Calculated properties

α-cristobalite SiO2(101) with 4.9 single silanols per nm², surface Si atom (bonded to 3 O, and to F of the adsorbate; 0.8 Å below the adsorbate-free surface's top heavy atom) beside adsorbed atomic F, coverage 0.61 per nm² / r2SCAN+rVV10 (remark: at best metastable, as a reacted form is lower; a bond of the surface opens) / distance from Si to its nearest bonded O neighbour: 1.60 angstrom / max. Si-O bond distance: 1.64 angstrom / interatomic distance of the Si-F bond (substrate to adsorbate): 1.58 angstrom